Calculated properties

thermal atomic layer deposition of Co on Co(0001) from Co(CO)3(NO) and CH3CH(CH3)OH, with Co(CO)3(NO) dosed first, doses: 10 Pa for 2 s then 100 Pa for 10 s, with 5 s purges; a mean-field microkinetic model on rev-vdW-DF2 (worse than guessing on published processes) (remark: this model missed its lab check; may miss an oxide, with no Hubbard U; the model has no sink for the precursor's carbon, so any that stays limits growth; no growth of Co, with solid CoN (which is unstable to its elements at 300 °C, and so stands for an impure film) favoured; that may be false, as this functional puts deposition too far uphill); net growth per cycle (GPC) of Co at 100 °C 0.00 atoms/nm²
thermal ALD of CoSi2 on Co/Si-terminated CoSi2(110) from Co(CH2CHCH2)(CO)3, then SiH4, then H2, doses: 10 Pa for 2 s then 100 Pa for 10 s then 100 Pa for 10 s, with 5 s purges; a mean-field microkinetic model on RPBE//rev-vdW-DF2 (worse than guessing on published processes) (remark: this model missed its lab check; the model has no sink for the precursor's carbon, so any that stays limits growth; no growth of CoSi2; that may be false, as this functional puts deposition too far uphill); net growth per cycle (GPC) of Co at 200 °C 0.00 atoms/nm²; net growth per cycle (GPC) of Si at 200 °C 0.00 atoms/nm²; net growth per cycle (GPC) of Co at 300 °C 0.00 atoms/nm²; net growth per cycle (GPC) of Si at 300 °C 0.00 atoms/nm²; net growth per cycle (GPC) of Co at 400 °C 0.00 atoms/nm²; net growth per cycle (GPC) of Si at 400 °C 0.0092 atoms/nm²